We ran r²SCAN on RhO$_2$ (Pa$\bar{3}$) and found that its interband part of Im ε(ω) at a photon energy of 0.5 eV is 28, its interband part of Im ε(ω) at a photon energy of 0.75 eV is 16, its interband part of Im ε(ω) at a photon energy of 1 eV is 17, its interband part of Im ε(ω) at a photon energy of 1.25 eV is 16, its interband part of Im ε(ω) at a photon energy of 1.5 eV is 10 and its interband part of Im ε(ω) at a photon energy of 2 eV is 5.9.
When Pd$_2$Rh$_3$Nb$_3$ (Immm) is calculated with r²SCAN, the interband part of Im ε(ω) at a photon energy of 0.5 eV is 89, the interband part of Im ε(ω) at a photon energy of 0.75 eV is 62, the interband part of Im ε(ω) at a photon energy of 1 eV is 42, the interband part of Im ε(ω) at a photon energy of 1.25 eV is 37, the interband part of Im ε(ω) at a photon energy of 1.5 eV is 34 and the interband part of Im ε(ω) at a photon energy of 2 eV is 38.
When TaRu2Zn (P4/mmm) is calculated with r²SCAN, the interband part of Im ε(ω) at a photon energy of 0.5 eV is 43, the interband part of Im ε(ω) at a photon energy of 0.75 eV is 13, the interband part of Im ε(ω) at a photon energy of 1 eV is 7.3, the interband part of Im ε(ω) at a photon energy of 1.25 eV is 12, the interband part of Im ε(ω) at a photon energy of 1.5 eV is 15 and the interband part of Im ε(ω) at a photon energy of 2 eV is 21.
We ran r²SCAN on InZnAg$_6$ (P4/mmm) and found that its interband part of Im ε(ω) at a photon energy of 0.5 eV is 83, its interband part of Im ε(ω) at a photon energy of 0.75 eV is 30, its interband part of Im ε(ω) at a photon energy of 1 eV is 12, its interband part of Im ε(ω) at a photon energy of 1.25 eV is 6.7, its interband part of Im ε(ω) at a photon energy of 1.5 eV is 7.6 and its interband part of Im ε(ω) at a photon energy of 2 eV is 7.6.
When Sn$_2$CdCe (P4/mmm) is calculated with r²SCAN, the interband part of Im ε(ω) at a photon energy of 0.5 eV is 98, the interband part of Im ε(ω) at a photon energy of 0.75 eV is 67, the interband part of Im ε(ω) at a photon energy of 1 eV is 42, the interband part of Im ε(ω) at a photon energy of 1.25 eV is 28, the interband part of Im ε(ω) at a photon energy of 1.5 eV is 23 and the interband part of Im ε(ω) at a photon energy of 2 eV is 20.
When Sn$_3$Ga$_3$Y$_2$ (Pmmm) is calculated with r²SCAN, the interband part of Im ε(ω) at a photon energy of 3 eV is 13 and the interband part of Im ε(ω) at a photon energy of 5 eV is 6.6.
When Ta$_3$CS$_3$ (P2$_1$/m) is calculated with r²SCAN, the interband part of Im ε(ω) at a photon energy of 3 eV is 9.2 and the interband part of Im ε(ω) at a photon energy of 5 eV is 8.0.
We ran r²SCAN on NbBi$_2$CaO$_8$ (Cmmm) and found that its interband part of Im ε(ω) at a photon energy of 3 eV is 4.4 and its interband part of Im ε(ω) at a photon energy of 5 eV is 6.5.
When PtPd$_2$LaSi (I4mm) is calculated with r²SCAN, the interband part of Im ε(ω) at a photon energy of 3 eV is 14 and the interband part of Im ε(ω) at a photon energy of 5 eV is 7.3.
When Os$_4$TaTi$_5$ (P4/mmm) is calculated with r²SCAN, the interband part of Im ε(ω) at a photon energy of 0.5 eV is 42, the interband part of Im ε(ω) at a photon energy of 0.75 eV is 25, the interband part of Im ε(ω) at a photon energy of 1 eV is 21, the interband part of Im ε(ω) at a photon energy of 1.25 eV is 20, the interband part of Im ε(ω) at a photon energy of 1.5 eV is 21 and the interband part of Im ε(ω) at a photon energy of 2 eV is 26.
When GaNbTaC (P$\bar{6}$m2) is calculated with r²SCAN, the interband part of Im ε(ω) at a photon energy of 0.5 eV is 28, the interband part of Im ε(ω) at a photon energy of 0.75 eV is 27, the interband part of Im ε(ω) at a photon energy of 1 eV is 25, the interband part of Im ε(ω) at a photon energy of 1.25 eV is 23, the interband part of Im ε(ω) at a photon energy of 1.5 eV is 20 and the interband part of Im ε(ω) at a photon energy of 2 eV is 16.
When ordered CuGa$_{0.5}$Al$_{0.5}$ (Pmmn) is calculated with r²SCAN, the interband part of Im ε(ω) at a photon energy of 0.5 eV is 79, the interband part of Im ε(ω) at a photon energy of 0.75 eV is 60, the interband part of Im ε(ω) at a photon energy of 1 eV is 43, the interband part of Im ε(ω) at a photon energy of 1.25 eV is 33, the interband part of Im ε(ω) at a photon energy of 1.5 eV is 36 and the interband part of Im ε(ω) at a photon energy of 2 eV is 43.
When Sn$_4$RhNi (P4/mmm) is calculated with r²SCAN, the interband part of Im ε(ω) at a photon energy of 0.5 eV is 53, the interband part of Im ε(ω) at a photon energy of 0.75 eV is 27, the interband part of Im ε(ω) at a photon energy of 1 eV is 21, the interband part of Im ε(ω) at a photon energy of 1.25 eV is 21, the interband part of Im ε(ω) at a photon energy of 1.5 eV is 21 and the interband part of Im ε(ω) at a photon energy of 2 eV is 24.
When SnAg (P2$_1$/m) is calculated with r²SCAN, the interband part of Im ε(ω) at a photon energy of 0.5 eV is 69, the interband part of Im ε(ω) at a photon energy of 0.75 eV is 53, the interband part of Im ε(ω) at a photon energy of 1 eV is 37, the interband part of Im ε(ω) at a photon energy of 1.25 eV is 31, the interband part of Im ε(ω) at a photon energy of 1.5 eV is 24 and the interband part of Im ε(ω) at a photon energy of 2 eV is 19.
When CuNi$_3$Co$_2$ (P4/mmm) is calculated with r²SCAN, the interband part of Im ε(ω) at a photon energy of 0.5 eV is 54, the interband part of Im ε(ω) at a photon energy of 0.75 eV is 44, the interband part of Im ε(ω) at a photon energy of 1 eV is 37, the interband part of Im ε(ω) at a photon energy of 1.25 eV is 36, the interband part of Im ε(ω) at a photon energy of 1.5 eV is 28 and the interband part of Im ε(ω) at a photon energy of 2 eV is 21.
When CoMo$_2$TiP$_4$ (P$\bar{3}$m1) is calculated with r²SCAN, the interband part of Im ε(ω) at a photon energy of 0.5 eV is 23, the interband part of Im ε(ω) at a photon energy of 0.75 eV is 29, the interband part of Im ε(ω) at a photon energy of 1 eV is 25, the interband part of Im ε(ω) at a photon energy of 1.25 eV is 25, the interband part of Im ε(ω) at a photon energy of 1.5 eV is 22 and the interband part of Im ε(ω) at a photon energy of 2 eV is 18.